Computed values

Crystal & Case & Method & Remark & Result \\
\hline
α-cristobalite SiO2(101) slab with single (Q3) silanols at a coverage of 4.9 nm⁻² & C atom (in C7H9MgO3; bonded to H and 2 C; C-C 1.37 to 1.50 Å) of the adsorbed product of the step O-Mg(EtCp)* + O3 → O-Mg(EtCpO3)* (earlier: Mg(EtCp)2 binds at O-H and loses EtCp as EtCpH), at a coverage of 0.61/nm² & PBEsol ΔSCF on r2SCAN+rVV10 geometries & its lab check passed, but had no case like this; the product may have lower forms & core-level C 1s binding energy (from the vacuum level of the adsorbate-free surface, calibrated to one measured line) 289.10 eV \\
gas-phase oxidative addition Pt(acac)2 + N2H4 → Pt(acac)2(NH2)2 & acac: acetylacetonate & r2SCAN-D4//ωB97X-D3(BJ) & the same calculation in ωB97M-V missed its lab check on transition metals' reaction enthalpies & reaction enthalpy at 298 K -51.2 kJ/mol \\
clean Ru(0001) surface & band of the rock of CH2 bonded to C and Ru (mixed with the bend of CH bonded to two C, Pt and Ru; twist of CH2 bonded to C and Ru; the higher in wavenumber of 2 such; one mode per cell) at the reacting site after the step Pt(MeCp)Me3 → C9H15Pt* + H* (Pt(MeCp)Me3 dissociates at a C-H bond of the ring's methyl), simulation cell of 1.0 nm² & r2SCAN+rVV10 & not checked against measurements; the product may have lower forms & infrared intensity (per cell, field normal to the surface) 0.0 km/mol \\
the reaction CH2C(O)CHC(CH)O* → CH2C(O)CHCO* + CH* on Pt(111) & - & harmonic transition-state theory on rev-vdW-DF2 & this method missed its lab check on barriers & log10 of the forward rate constant in s⁻¹ (200 °C) 5.0; log10 of the forward rate constant in s⁻¹ (300 °C) 6.4; log10 of the forward rate constant in s⁻¹ (400 °C) 7.4; log10 of the backward rate constant in s⁻¹ (300 °C, per site at unit coverages) -0.3 \\
a-InGaZnO4 model prepared by cooling at 270 K/ps & O vacancy holding one H (charge 0; as H on metal; the missing O was bonded to 2 In and 2 Zn; nearest metals Zn at 1.7 Å, Zn at 1.8 Å, Ga at 2.7 Å, In at 2.7 Å and Ga at 3.3 Å) & HSE06 & not checked against measurements; a learned potential made the glass; it may ionize in a larger cell & energy relative to the mean of the two neighbouring charge states (positive if this form is never stable) 1.26 eV \\
surface reaction WOF4_ad → WOF3_ad + F_ad on Si-terminated WSi2(112) (tetragonal phase) in the presence of 18.5 coadsorbed W per nm² & A = 1.24 nm² & harmonic transition-state theory on rev-vdW-DF2 & this method missed its lab check on clean surfaces' barriers; the layer is metastable; only an estimate, as no saddle converged; may be too fast, as any rise to the separated fragments isn't counted & log10 of the reaction probability per collision from the gas (300 °C) 0.0 \\
reaction CO2* → CO* + O* on Al/Co-terminated CoAl(110) precovered with 6.6 CO per nm² & A = 0.91 nm² & harmonic transition-state theory on optB88-vdW//rev-vdW-DF2 & the same calculation in rev-vdW-DF2 missed its lab check on clean surfaces' barriers; the layer rearranges into a higher form than its reference, and a lower one may exist; any barrier to entering the layer is left out & log10 of the reaction probability per collision from the gas (300 °C, if the layer doesn't block it) -0.1 \\
solid Pd(C11H11N2)(acac) (C11H11N2 has SMILES Cc1cc(C)c(-c2ccccn2)[n-]1) & crystalline molecular solid, P21/c symmetry, primitive-cell Z = 8 & rev-vdW-DF2 & - & density 1.688 g/cm³; lattice constant along the unique axis 12.624 Å \\